r²SCAN50 predicts that a neutral scandium-site vacancy (site 2 of 3) in scandium aluminum nitride Sc5AlN6 in Cmmm (24-atom cell) has a calculated HOMO-LUMO gap of 0.000 eV, a net spin magnetization integrated over the cell of 1 Bohr magnetons and a max. atomic spin moment ms of 0.556 Bohr magnetons.
r²SCAN+D3(BJ) gives a (100)-oriented surface of titanium vanadium oxide TiVO4 in I4_1md (9.7 Å film) a N(E) within ~0.2 eV of EF of 0.167 states/eV per atom, a degree of spin polarisation around EF of 99.70 % and a max. atomic spin moment ms of 1.458 Bohr magnetons.
r²SCAN+D3(BJ) gives a vanadium-for-molybdenum substitution in calcium scandium molybdenum oxide Ca2ScMoO6 in C2/m (1 in 4) a N(E) within ~0.4 eV of EF of 0.226 states/eV per atom, a degree of spin polarisation around EF of 81.75 %, a net spin magnetization integrated over the cell of 3 Bohr magnetons and a max. atomic spin moment ms of 0.867 Bohr magnetons.
r²SCAN+rVV10 gives an iridium-for-lead substitution in alpha-lead monoxide in P4/nmm (1 in 16) a net spin magnetization integrated over the cell of 1 Bohr magnetons.